First-principles data

Crystal  Space group  Functional  Bulk modulus B [GPa]
triclinic SrVO₃  No. 2  r2SCAN+U  69
orthorhombic La₂InGe  No. 38  DFT (r2SCAN)  58
rhombohedral Mn₃PdO₈  No. 166  r2SCAN+U+rVV10  80
tetragonal Sc₅Sb₄Te  No. 87  r2SCAN+rVV10  72